DFT results

[r2SCAN meta-GGA] molybdenum(II) iodide (Cmce): spin contribution to the Mo magnetic moment = 0.00 μ_B
[r2SCANh] dimolybdenum trisulfide (P2₁/m): spin contribution to the Mo magnetic moment = 0.17 μ_B
[r2SCAN meta-GGA] dimolybdenum nitride (I4₁/amd): spin contribution to the Mo magnetic moment = 0.00 μ_B
[BEEF-vdW] Mo₅Ge₃ (P6₃/mcm): spin contribution to the Mo magnetic moment = 0.00 μ_B
[r2SCANh] red bronze KMo3O9 (C2/m): spin contribution to the Mo magnetic moment = 0.00 μ_B